| formula | space group | system | method | remark | surface formation energy [J/m2] |
|---|---|---|---|---|---|
| NaPd4Sn4 | I4/m | (100) surface | r²SCAN | perhaps lowered by a distortion | 0.62 |
| B₂AsP(112̄3) surface | R3m | - | r²SCAN+rVV10 | - | 2.04 |
| Al₄Cu₁₂Ge₃SiS₂₀(011̄) surface | P1 | - | r²SCAN | may be polar | 0.52 |
| Sn₄GaInK₂(301̄) surface | P2₁ | - | r²SCAN+rVV10 | - | 0.61 |
| IrRhOs₂SrB₄(100) surface | P2 | - | r²SCAN | - | 1.96 |
| Nb₂Ti(112̄0) surface | P3̄m1 | - | r²SCAN+rVV10 | - | 2.39 |
| Ge3W4Te8I6 | P312 | (10-12) surface | r²SCAN+rVV10 | perhaps lowered by a distortion | 0.43 |
| Li4PbTe3 | R-3m | (0001) surface | r²SCAN+rVV10 | - | 0.34 |
| LaSeS | P21/c | (011) surface | r²SCAN | - | 0.59 |
| Nb₃TiLaSr₃O₁₂(404̄1) surface | R3̄m | - | r²SCAN | - | 1.42 |
| Sn₄BiPTe₄(110) surface | I4/m | - | r²SCAN | perhaps lowered by a distortion | 0.22 |
| Ca3PtP2 | Pnma | (201) surface | r²SCAN | may be polar | 0.87 |